r2SCAN+rVV10 run on bare W(110), reaction Mo(NMe2)4 → C8H23MoN4* + H* (by C-H scission; Mo(NMe2)4 = tetrakis(dimethylamido)molybdenum) at a full inhibitor layer of butanethiol (bound by BuSH → C4H9* + S* + ½ H2; 2.7 per nm²), less one molecule per cell,, 1.48 nm² cell (remark: not checked against measurements) finished: reaction energy with the products still adsorbed, referenced to the separated reactants = -1.39 eV
r2SCAN+rVV10//rev-vdW-DF2 run on the reaction CCHCO* → CCHC* + O* on Ir(211) (remark: not checked against measurements) finished: reaction energy at infinite separation of the adsorbed species = -0.22 eV
rev-vdW-DF2 run on the reaction SiCl* → Cl* + Si* on Si-terminated tetragonal MoSi2(112) precovered with 4.8 Si per nm², 1.24 nm² cell (remark: not checked against measurements; an adsorbed state may be short-lived) finished: reaction energy at infinite separation of the adsorbed species = -0.13 eV
r2SCAN+rVV10//rev-vdW-DF2 run on the reaction RuCp(CO)2* → RuCp(CO)* + CO* on Ru(0001) (remark: this method puts whole depositions too far uphill) finished: reaction energy at infinite separation of the adsorbed species = -0.04 eV
rev-vdW-DF2 run on the reaction Rh(acac)2* → Rh(acac)* + acac* on Al/Rh-terminated RhAl(110), acac: acetylacetonate (remark: this method puts whole depositions too far uphill) finished: reaction energy at infinite separation of the adsorbed species = -0.44 eV
r2SCAN+rVV10//rev-vdW-DF2 run on the reaction TiBr4* + H* → TiBr3* + HBr* on Si-terminated TiSi(210) (axes b < c < a) (remark: this method puts whole depositions too far uphill) finished: reaction energy at infinite separation of the adsorbed species = 0.98 eV
ωB97M-V//r2SCAN+rVV10 run on α-cristobalite SiO2(101) with 4.9 single silanols per nm², reaction O-H* + SiMe3(NMe2) → O-SiMe3* + HNMe2 (SiMe3(NMe2) = (dimethylamino)trimethylsilane), 1.63 nm² cell (remark: not checked against measurements) finished: reaction energy with the products still adsorbed, referenced to the separated reactants = -1.25 eV, reaction energy from the separated reactants to the separated products = -0.92 eV, ΔE_des (gaseous product) = 0.33 eV
optB88-vdW//rev-vdW-DF2 run on formation of CH₄* and Al* from Al(CH₃)* and H* on Ni(111) (remark: this method puts whole depositions too far uphill) finished: reaction energy at infinite separation of the adsorbed species = 0.66 eV
r2SCAN+rVV10//rev-vdW-DF2 run on MoOCl₂(a) → MoCl₂(a) + O(a) on the Mo(110) facet (remark: this method puts whole depositions too far uphill) finished: reaction energy at infinite separation of the adsorbed species = -0.73 eV
HSE06-D3(BJ)//r2SCAN+rVV10 run on amorphous MoO3 with 4.1 OH per nm² (a model of molybdenum's native oxide), reaction [C4H9S]* + HfCl4 → Cl* + [C4H9S]HfCl3 at a full inhibitor layer of butanethiol (bound by BuSH + OH* → C4H9S* + H2O; 4.1 per nm²), less one molecule per cell,, 1.46 nm² cell (remark: not checked against measurements; one patch of a glass that a learned potential made) finished: reaction energy from the separated reactants to the separated products = 0.85 eV
HSE06-D3(BJ)//r2SCAN+rVV10 run on Si₀.₅Ge₀.₅(001)-(2×1) at the Si in-plane lattice parameter (ε = −2.0%), otherwise clean, reaction Cl* + H* → HCl(g) (recombinative desorption) at the two atoms of one dimer (Ge-Cl and Ge-H), slab model with a 2.36 nm² lateral cell (remark: not checked against measurements; one random arrangement of the alloy; the reference surface relaxed to a lower form) finished: ΔE to the non-interacting products (reaction energy) = 1.82 eV, reaction energy with products still adsorbed = 1.58 eV, desorption energy of the volatile product = 0.25 eV
rev-vdW-DF2//r2SCAN+rVV10 run on bare Cu(111), reaction SiH2I2 → SiHI2* + H*, 0.88 nm² cell (remark: not checked against measurements) finished: reaction energy with the products still adsorbed, referenced to the separated reactants = -1.21 eV